## AgCuGa₂S₂Te₂ (C2, #5)
SevenNet-l3i5 (machine-learned potential) results
modulus of rigidity (Hill average): 16.99 GPa
Young's modulus E in the Hill approximation: 45.88 GPa
highest Γ-point phonon frequency of the simulation cell: 288.9 cm-1
Poisson's ratio νH in the Hill approximation: 0.351
polycrystalline P-wave velocity: 3.756 km s⁻¹
transverse sound velocity vt of the polycrystalline aggregate: 1.801 km s⁻¹